{"formula": "Ti2RuAu", "sg": "#123", "case": "(110) slab, 10.7 Å film", "xc": "BEEF-vdW", "remark": "doubtful", "near-Fermi-level density of states (DOS, window half-width ≈ 0.2 eV) [states/eV per atom]": 1.066}
{"formula": "YScAs", "sg": "#129", "case": "(100) slab, 4.1 Å film", "xc": "PBEsol", "near-Fermi-level density of states (DOS, window half-width ≈ 0.2 eV) [states/eV per atom]": 1.613}